Computed values

Zr3Au2In in P4/mmm, neutral Zr vacancy (next to 4 Au, 4 In and 4 Zr), 24-atom cell, from the pure elements
functional: GGA-PBEsol
remark: doubtful
formation enthalpy: 2.2 eV

Hf$_{6}$In$_{2}$Ru in P$\bar{6}$2m, zinc replacing indium (ZnIn), 1/6 substitution
functional: MACE-MPA-0 (machine-learned potential)
energy of substitution: 0.1 eV

AsFrZn in P$\bar{6}$m2, (11$\bar{2}$0) surface, slab thickness = 8.5 Å
functional: HSE
calculated E$_{gap}$: 1.5 eV

infinite-layer CuO$_{2}$Sr, antimony replacing copper (SbCu), 25% Sb-doped
functional: GGA-PBEsol
remark: doubtful: the average over energy may be far from the value at the Fermi level itself, and can even change the other way
average DOS within approximately ±0.4 eV of the Fermi level: 0.170 states/eV per atom

CdCl$_{6}$InRb in P312, (11$\bar{2}$0) surface, slab thickness = 6.7 Å
functional: PET-OMAD-S+D3(BJ) (machine-learned potential)
surface energy σ: 0.3 J/m2

CsKSnZn in Ama2
functional: GGA-PBEsol
compression modulus: 14 GPa

La2YIn3Se6 in C2/m
functional: HSE
ΔE$_{mix}$ vs. R$\bar{3}$m YInSe$_{2}$ and R$\bar{3}$m LaInSe$_{2}$: 4.488 meV/atom

LaAuO3 in P21/m
functional: SevenNet-l3i5 (machine-learned potential)
remark: without LO-TO splitting
highest-frequency Γ mode without LO–TO splitting: 558 cm-1